Task: estimate the WC result for Ca8BaAs5P (space group P1, triclinic) (remark: doubtful: it includes the strain energy of another functional's geometry).
Answer: formation energy referenced to the R-3 phases of BaCa8As6 and BaCa8P6 0.989 meV atom⁻¹